Computed values

crystal & space group & system & functional & remark & A$_{iso}$(⁶⁹Ga) [MHz] & ⁶⁹Ga anisotropic hyperfine parameter b (A∥ = a + 2b) [MHz] \\
\hline
wurtzite GaN & P63mc & F on N's site next to P on N's site, charge +1, spin 1/2, about C1 symmetry, nucleus: Ga with 3 N at 1.94 Å and 1 P at 2.25 Å, 3.6 Å from the atom with the most spin & HSE06 & this charge is never the stable one; the isotropic part lacks core polarization & 42.0 & 2.65 \\